According to r2SCAN meta-GGA, an O atom (bonded to 4 Zn; 2.78 Å from the defect) at interstitial H (charge +1; as a hydroxyl; nearest metals Zn at 2.4 Å, Zn at 2.5 Å, Zn at 2.6 Å, Zn at 2.7 Å and In at 2.7 Å) in indium zinc oxide (amorphous, 1 In per 2 Zn) (remark: not checked against measurements; a learned potential made the glass; without the cell's charged background, about 0.2 eV higher per unit of positive charge; with the core hole its sign may differ) has an initial-state O 1s core-level binding energy shift relative to the O average in the defect-free film of -0.26 eV and an O 1s BE shift (initial state only, same atom, defective minus pristine) of 0.15 eV.

At the r2SCAN meta-GGA level, an O atom (neighbours In at 2.04 Å (which has 4 O), In at 2.10 Å (5 O), In at 2.10 Å (6 O); 2.86 Å from the defect) at an O vacancy holding one H (charge +1; as H on metal; the missing O was bonded to 4 In; nearest metals In at 2.0 Å, In at 2.3 Å, In at 2.4 Å, In at 2.8 Å and In at 4.0 Å) in amorphous In2O3 (remark: not checked against measurements; a learned potential made the glass; without the cell's charged background, about 0.2 eV higher per unit of positive charge; with the core hole its sign may differ) shows an initial-state O 1s core-level binding energy shift relative to the O average in the defect-free film of -0.04 eV and an O 1s BE shift (initial state only, same atom, defective minus pristine) of 0.45 eV.